First-principles data

compound	space group	system	method	remark	result
tetragonal PtRb3O4	I4/mmm	neutral interstitial Rb (Rb_i), 32-atom supercell, referenced to the pure elements	BEEF-vdW	doubtful: it includes the strain energy of another functional's geometry	defect formation energy 1.0 eV
AgAu3Sn	Cm	-	WC	doubtful: it includes the strain energy of another functional's geometry	Ag4Sn–Au4Sn mixing energy (I4/m endmembers as reference) -34.60 meV atom⁻¹
monoclinic Zn9Ti2La	C2/m	neutral Ti-site vacancy (V_Ti), 36-atom supercell, referenced to the pure elements	DFT-r2SCAN	-	defect formation energy 2.4 eV
Cs3Li3As2	R-3m	neutral Cs vacancy (18-fold site), 32-atom cell, from the pure elements	PBEsol+D3(BJ)	doubtful: it includes the strain energy of another functional's geometry	defect formation energy 2.1 eV
orthorhombic Pd2Mg	Pnma	(001)-oriented surface, 4.1-Å-thick slab	r2SCAN+SOC	-	work function Φ 4.0 eV
trigonal Ag3O	P-31m	-	r2SCAN+D4	doubtful: it includes the strain energy of another functional's geometry	ΔE_f -0.1 eV per atom
orthorhombic La3PSe2	Immm	-	DFT-PBEsol	-	electronic DOS in a window of about ±0.2 eV centered on the Fermi energy 0.453 states/eV per atom; G_VRH 41.10 GPa; E_Hill 104.8 GPa; Voigt-Reuss-Hill Poisson ratio ν_VRH 0.276; longitudinal wave velocity of the polycrystalline aggregate 4.629 km/s; transverse sound velocity v_t of the polycrystalline aggregate 2.576 km/s
In3Al2N3P2	Cm	(010) surface, 7.2 Å film	HSEsol	-	computed lowest direct bandgap 1.992 eV